surface reaction CH3N(C)CH2CN(CH3)CH3_ads → CH3N(C)CH2CN(CH2)CH3_ads + H_ads on single-crystal Ni(111) by RPBE//rev-vdW-DF2 -> E_a from the adsorbed reactant 0.95 eV
hafnon (hafnium orthosilicate), defect pair of fluorine incorporated on the oxygen sublattice and an oxygen-site vacancy (F_{O}–V_{O}), charge +1, C1 symmetry, atom: the defect's F, with 1 Si and 2 Hf as neighbours by r2SCAN -> Einstein frequency along the stiffest axis (all other atoms fixed) 462 1/cm, Einstein-oscillator wavenumber ν̃_E for one atom vibrating along its second-stiffest axis in an otherwise rigid lattice 290 1/cm, lowest principal Einstein frequency of the atom with the rest of the lattice held fixed 218 1/cm
monoclinic P21/c HfO2 doped with 6.25% Ti on the cation sites, polar-phase (111) in-plane lattice, ε_∥ = +2%, this phase in its lowest-energy epitaxial orientation, single quasirandom Hf30Ti2O64 supercell by r2SCAN+rVV10 -> average AIM (Bader) charge of Ti 2.35 e, average AIM (Bader) charge of Hf 2.72 e, average AIM (Bader) charge of O -1.35 e
the transition state of the gas-phase reaction WF6 + Si(OH)(OSiH3)3 → W(OSi(OSiH3)3)F5 + HF, singlet path; second reactant: a molecular model of a lone silanol; surface modeled: silica by ωB97X-D3(BJ) -> breaking W–F bond length 2.21 Å, W–F Mayer BO (bond being broken) 0.47, breaking H–O bond length 1.28 Å, H–O Mayer BO (bond being broken) 0.33, W-O distance (forming bond) 2.00 Å, W–O Mayer bond order (forming bond) 0.81
SiFI* ⟶ SiI* + F* at the Si-terminated (011) facet of IrSi (lattice constants b < a < c) by RPBE//rev-vdW-DF2 (remark: not checked against measurements; an adsorbate has partly split) -> Δ_rE for separately adsorbed species 0.12 eV
HCOOH(a) → CHOH(a) + O(a) on the Mo(110) surface with a preadsorbed oxygen density of 6.2 atoms/nm², simulation cell of 1.12 nm² in the surface plane by harmonic transition-state theory on r2SCAN+rVV10//rev-vdW-DF2 (remark: the same calculation in rev-vdW-DF2 missed its lab check on clean surfaces' barriers; the barrier may be too high, as the path starts above the reactants' lowest state; any barrier to entering the layer is left out) -> log10 of the reactive uptake coefficient at 300 °C, excluding site blocking by the layer 0.0
a-In2O3, O atom (bonded to 4 In at 2.14 to 2.29 Å), melt-quench model no. 3, without defects by r2SCAN with semicore states (remark: such values missed their lab check; a learned potential made the glass) -> C_Q(¹⁷O) -1.93 MHz
amorphous ternary oxide containing gallium and zinc in a mole ratio of 5 to 1, H atom (neighbours Ga at 1.63 Å (which has 2 O), Ga at 1.70 Å (5 O); nearest O at 2.37 and 2.51 Å) at an O vacancy holding one H (charge -1; as H on metal; the missing O was bonded to 3 Ga; nearest metals Ga at 1.3 Å, Ga at 2.0 Å, Ga at 2.4 Å, Ga at 3.0 Å and Ga at 3.5 Å) by r2SCAN (remark: such values missed their lab check, which had only other elements; a learned potential made the glass; metals trap two of the electrons, and in HSE06 such forms are almost never as stable as charge +1) -> ²H quadrupole coupling constant C_Q 0.107 MHz, electric field gradient asymmetry parameter 0.09
gaseous PF5 by PBE0-D3(BJ) -> dipole moment 0.00 D, HOMO level -12.13 eV, calculated HOMO-LUMO separation 11.68 eV, zero-point vibrational energy 44.3 kJ mol⁻¹, molar entropy under standard conditions of pressure, 298 K 302 J/(mol K), calculated harmonic wavenumber of the strongest IR absorption band 1021 1/cm
fluorinated anatase TiO2(101), with 5.2 terminal F and 5.2 bridging F per nm², etch step *TiF2 + *O + HF(g) + HF(g) → *TiF2-F + *O-H + HF(g) (HF splitting its H-F bond over TiF2 and O, with a second HF as the proton's relay), periodic slab with a lateral area of 1.16 nm² by rev-vdW-DF2//r2SCAN+rVV10 (remark: not checked against measurements) -> total binding energy of the two coadsorbed reactants relative to the free molecules and surface (negative if bound) -0.58 eV, net energy change from isolated reactants to isolated products 0.55 eV, ΔE (separated reactants → adsorbed products) 0.26 eV, desorption energy E_des of the volatile product 0.29 eV
the reaction CH3CH(CH3)NCCH3* → CH3C(CH3)NCCH3* + H* on Si-terminated CoSi2(111) by RPBE//rev-vdW-DF2 (remark: not checked against measurements) -> Δ_rE for separately adsorbed species 0.69 eV
bare Ru(0001) surface, I atom (bonded to 3 Ru of the surface) of reacted HI (split into I (on Ru) and H (on Ru)), surface concentration Γ = 0.99 nm⁻² by r2SCAN+rVV10 (remark: other products may be lower) -> minimum I–Ru bond distance to the substrate 2.71 Å, largest I(adsorbate)–Ru(surface) bond distance 2.72 Å, height above the topmost non-hydrogen atom of the adsorbate-free surface 2.2 Å
dissociative electron attachment to gas-phase SOF2 yielding O⁻ and SF2 by PBE0-D3(BJ)//ωB97X-D3(BJ) (remark: not checked against measurements) -> reaction threshold energy from thermochemistry at 0 K 4.16 eV
one W atom on free-standing single-layer 1T-PtSe2 with one Pt atom removed, as adsorbed, incident from above, supercell with 47 atoms in the sheet by r2SCAN+rVV10 -> ε_HOMO relative to E_vac on the atom's side -5.29 eV, LUMO level, with the atom-side vacuum level as zero -4.53 eV
amorphous ternary oxide containing gallium and zinc in a mole ratio of 1 to 5, Ga atom (bonded to 4 O; 3.36 Å from the defect) at interstitial H (charge -1; as H on metal; nearest metals Zn at 1.7 Å, Zn at 1.8 Å, Zn at 2.6 Å, Zn at 3.3 Å and Zn at 3.3 Å) by r2SCAN (remark: not checked against measurements; a learned potential made the glass; usually not the lowest form at this charge; without the cell's charged background, about 0.2 eV higher per unit of positive charge; with the core hole its sign may differ) -> initial-state chemical shift of the Ga 1s binding energy from its mean in the defect-free film 0.00 eV, initial-state contribution to the Ga 1s binding energy shift, referenced to the same atom with no defect present 0.02 eV
C (space group Fd-3m), Ni on C's site, net spin 0 μB at charge +2 and 1 μB at charge +1 by HISS (remark: such barriers missed their lab check, and real ones can be far lower) -> classical h⁺ capture barrier (CCD curve crossing, q_initial = +1) 0.00 eV, Marcus activation energy for hole capture by the defect in charge state +1 0.00 eV
t-phase ZrO2 (space group P42/nmc) with 6.25 cation% Si, polar-phase (111) in-plane lattice, ε_∥ = +2%, this phase in its lowest-energy epitaxial orientation, single quasirandom Zr30Si2O64 supercell by LDA (remark: not checked against measurements; the tetragonal cell is distorted, and is tetragonal only on average) -> calculated band gap (counting any defect levels) 3.98 eV
SiBrI* → SiBr* + I* on the Si-terminated C54-TiSi2(111) surface by harmonic transition-state theory on optB88-vdW//rev-vdW-DF2 (remark: the same calculation in rev-vdW-DF2 missed its lab check on barriers; no saddle, as the path falls straight to the products) -> log₁₀ of the forward rate constant k_f (s⁻¹) at 200 °C 8.7, log₁₀ of the forward rate constant k_f (s⁻¹) at 300 °C 9.4, log₁₀ of the forward rate constant k_f (s⁻¹) at 400 °C 10.0, log10 of the reverse rate constant in s⁻¹ at 300 °C, per site at unit coverages 9.0
low-density a-InGaZnO4 model with ρ = 5.53 g·cm⁻³, O atom (bonded to 2 In and 1 Zn; to 3 In and 1 Zn without the defect; 3.00 Å from the defect) at an O vacancy (charge +2; the missing O was bonded to 2 In and 1 Zn; nearest metals Zn at 2.8 Å, In at 2.9 Å, Zn at 3.2 Å, In at 3.3 Å and Ga at 3.6 Å) by LAK on r2SCAN geometries (remark: such values missed their lab check; a learned potential made the glass) -> C_Q(¹⁷O) 4.31 MHz
B-segregated Mo(110)/wz-AlN(000-1) coincidence interface, N-terminated, A = 0.84 nm² per solute, coincidence lattice of 6:5 surface meshes, azimuthal rotation 19.5°, AlN strained by 1.4% and -0.6% by r2SCAN (remark: not checked against measurements; an idealized interface, with no sites tried inside the AlN) -> energy change on moving the solute from an interstitial site in bulk Mo to the most stable segregation site -1.80 eV
Ni in place of one Pt atom in the top plane of the Pt(111) surface by BEEF-vdW on rescaled rev-vdW-DF2 geometries (remark: the same calculation in rev-vdW-DF2 missed its lab check on pure metals; reference state: magnetic, but relaxed without spin) -> segregation energy ΔE_seg referenced to a like site 4.6 Å beneath the surface (negative values favour this site) 0.46 eV
the reaction CH3* → CH2* + H* on Si-terminated TiSi(210) (axes b < c < a) by harmonic transition-state theory on optB88-vdW//rev-vdW-DF2 (remark: the same calculation in rev-vdW-DF2 missed its lab check on barriers) -> log₁₀ of the forward rate constant k_f (s⁻¹) at 200 °C 4.9, log₁₀ of the forward rate constant k_f (s⁻¹) at 300 °C 6.4, log₁₀ of the forward rate constant k_f (s⁻¹) at 400 °C 7.4, log10 of the reverse rate constant in s⁻¹ at 300 °C, per site at unit coverages 5.4
copper (space group Fm-3m), kink in the close-packed A ledge with a square microfacet on the (111) surface plane, derived from the unreconstructed high-index (9 7 13) face with one kink every 6.3 Å and 8.5 Å wide terraces by LDA on rescaled PBEsol geometries (remark: the same calculation in r2SCAN+rVV10 missed its lab check) -> E_kink 158 meV, average thermal kink spacing estimated at 25 °C for non-interacting kinks 60 nm, average thermal kink spacing estimated at 200 °C for non-interacting kinks 6.4 nm, average thermal kink spacing estimated at 400 °C for non-interacting kinks 2.2 nm
the gas-phase reaction BH2 → BH + H by PBE0-D3(BJ) -> r(B-H), leaving ligand, reactant geometry 1.191 Å, total Wiberg-Mayer bond order to the dissociating ligand 1.00, relaxed force constant of the breaking bond 385 N/m, q_Bader(leaving ligand) in the reactant -0.64 e, ΔE_elec for dissociation into unrelaxed fragments 383 kJ mol⁻¹
the gas-phase ligand exchange Ga(CH3)3 + Al(CH3)2Cl → Ga(CH3)2Cl + Al(CH3)3 by collision-limit rate theory on ωB97M-V//ωB97X-D3(BJ) (remark: not checked against measurements; no saddle was found, and the real rate may be far lower) -> log10 of an upper limit on the rate constant (cm³ molecule⁻¹ s⁻¹) at 100 °C in the high-pressure limit -12.8, log10 of an upper limit on the rate constant (cm³ molecule⁻¹ s⁻¹) at 200 °C in the high-pressure limit -12.1, log10 of an upper limit on the rate constant (cm³ molecule⁻¹ s⁻¹) at 300 °C in the high-pressure limit -11.6, log10 of an upper limit on the rate constant (cm³ molecule⁻¹ s⁻¹) at 400 °C in the high-pressure limit -11.2
amorphous SiO2 with 4.1 OH per nm², reaction O-H* + MoCp2H2 → O-MoH2(C5H5)* + CpH (MoCp2H2 = bis(cyclopentadienyl)dihydridomolybdenum), 1.45 nm² cell by HSE06-D3(BJ)//r2SCAN+rVV10 (remark: r2SCAN+rVV10 missed its lab check on barriers; one patch of a glass that a learned potential made; the adsorbed and transition states count from slightly different forms of the surface; the reference surface relaxed to a lower form; the slab has a lower form) -> activation barrier relative to the adsorbed state 1.45 eV
amorphous In-Ga-Zn oxide (In:Ga:Zn = 1:3:2), Ga atom (with a share of the trapped electrons; neighbours O at 1.88, 1.89 and 1.90 Å; nearest metal Ga at 2.48 Å; 1.66 Å from the defect) at an O vacancy holding one H (charge -1; as H on metal; the missing O was bonded to 1 In and 2 Ga; nearest metals Ga at 1.5 Å, Ga at 1.7 Å, In at 2.7 Å, Zn at 3.1 Å and In at 3.5 Å) by LAK ΔSCF on r2SCAN geometries (remark: not checked against measurements; a learned potential made the glass; metals trap two of the electrons, and in HSE06 such forms are almost never as stable as charge +1; without the cell's charged background, about 0.2 eV higher per unit of positive charge) -> Ga 2p chemical shift in binding energy, referenced to the average of all Ga sites in the defect-free film -0.34 eV
Ir(111), with a quarter layer of O in fcc hollows (2×2), C atom (bonded to H, 2 C and Mg, and to Ir of the surface) of intact adsorbed MgCp2, coverage 0.98 per nm² by r2SCAN ΔSCF on r2SCAN+rVV10 geometries (remark: not checked against measurements; partly dissociated, with a bond stretched by over 18%) -> core-level C 1s binding-energy shift (relative to C bonded to H, 2 C and Mg in gaseous MgCp2, after adding the adsorbate-free surface's work function) -0.32 eV, initial-state part of the C 1s shift (relative to C bonded to H, 2 C and Mg in gaseous MgCp2, after adding the adsorbate-free surface's work function) 2.15 eV, final-state (screening) part of the C 1s shift (relative to C bonded to H, 2 C and Mg in gaseous MgCp2, after adding the adsorbate-free surface's work function) -2.47 eV
amorphous HfO2 with 6.7 OH per nm², (cyclopentadienyl)tris(dimethylamido)hafnium adsorbed on a full inhibitor layer of butyl(dimethylamino)dimethylsilane (bound by SiMe2(nBu)(NMe2) + H* → SiC6H15* + C2H7N; 2.5 per nm²), 1.19 nm² cell by transition-state theory on HSE06-D3(BJ)//r2SCAN+rVV10 (remark: not checked against measurements; one patch of a glass that a learned potential made; with estimated vibrations) -> Arrhenius activation energy of molecular desorption at 250 °C 0.71 eV, base-10 logarithm of the rate constant for desorption of the intact molecule in s⁻¹ at 150 °C 10.6, base-10 logarithm of the rate constant for desorption of the intact molecule in s⁻¹ at 250 °C 12.3
tantalum monocarbide (space group Fm-3m), platinum incorporated on the carbon sublattice (Pt_{C}) by RPBE on r2SCAN geometries (remark: not checked against measurements) -> solution energy of Pt relative to bulk Pt and diamond 4.03 eV
m-zirconium oxide, defect pair of carbon incorporated on the oxygen sublattice and an oxygen-site vacancy (C_{O}–V_{O}), lowest-energy configuration for each charge state by HSE06 (remark: the supercell may bias an open shell's anisotropy; not checked against measurements) -> lowest of the three principal elastic dipole components, charge -1, Fermi level pinned to the VBM (positive = lattice dilation) 2.7 eV, intermediate principal value of the force dipole tensor (elastic dipole, positive for dilation of the crystal) in the -1 charge state, E_F at the valence band top 4.3 eV, highest elastic dipole principal value for the defect with charge -1, Fermi level at the top of the valence band (expansion positive) 8.5 eV
zinc-blende AlP (space group F-43m), Fe on Al's site by r2SCAN with HSE06 band edges (remark: less sure for a partly filled d or f shell; this method missed its lab check) -> ε(0/-1) − E_v 1.54 eV, E_c − ε(0/-1) 0.74 eV